Within SOGGA11, LuScMn₃FeC₄ (No. 5) is found to have a theoretical bandgap energy of 0.00 eV.
Within HSE06 hybrid DFT, Co4BC (Fdd2) is found to have a theoretical bandgap energy of 0.00 eV.
Pt4Se3SO16 (Imm2) was studied in PBE0-1/3, where its theoretical bandgap energy equals 3.18 eV.
Within HSE06 hybrid DFT, a (1 0 0)-oriented Pd₇CuAs₂ surface (No. 139) (5.9 Å film) is found to have a theoretical bandgap energy of 0.00 eV.
Ti₄AuZn (No. 123) was studied in HSE06 hybrid DFT, where its theoretical bandgap energy equals 0.00 eV.
a (1 0 0)-oriented PdCu₈ surface (No. 139) (11.5 Å film) was studied in HISS, where its theoretical bandgap energy equals 0.00 eV.
Ti₈C₂N (No. 12) was studied in AM05, where its theoretical bandgap energy equals 0.00 eV.
The (100) surface of K2NaCdF6 (I4/m) (6.0 Å film) was studied in HSE06 hybrid DFT, where its theoretical bandgap energy equals 0.00 eV.
a (0 1 0)-oriented ordered Mg₀.₅Hg₀.₅S surface (No. 8) (9.4 Å film) was studied in HISS (remark: doubtful: the cell's symmetry or starting geometry may have kept it from a lower structure), where its theoretical bandgap energy equals 2.76 eV.
a (0 1 0)-oriented Pt₃In₂Sb surface (No. 63) (10.6 Å film) was studied in r2SCAN meta-GGA, where its theoretical bandgap energy equals 0.00 eV.
Within r2SCAN meta-GGA, SrIrGe3 (I4mm) is found to have a theoretical bandgap energy of 0.00 eV.
Within HSE06 hybrid DFT, Zr₃C₂ (No. 166) is found to have a theoretical bandgap energy of 0.00 eV.